formula, symmetry, system, method, remark, Arrhenius activation energy of the b-axis net-transport diffusion coefficient (not the tracer one) of Ca at 300 °C [eV], "base-10 logarithm of the net-transport diffusion coefficient of calcium along [010], as distinct from its tracer value, in cm²/s at 100 °C", "base-10 logarithm of the net-transport diffusion coefficient of calcium along [010], as distinct from its tracer value, in cm²/s at 300 °C", "base-10 logarithm of the net-transport diffusion coefficient of calcium along [010], as distinct from its tracer value, in cm²/s at 400 °C", pre-exponential factor of the net-transport (non-tracer) diffusion coefficient of Ca along the b axis [cm²/s], "activation volume of the non-tracer, net-transport diffusivity of Ca in the [010] direction [atomic volumes]"
CaSi, Cmcm, stoichiometric crystal, r²SCAN + transition-state theory with r²SCAN vibrations, this method missed its lab check on diffusion in compounds; uses lower magnetic states in which it wasn't relaxed; a lower path may exist, 2.66, -36.6, -24.0, -20.6, 0.2, 1.35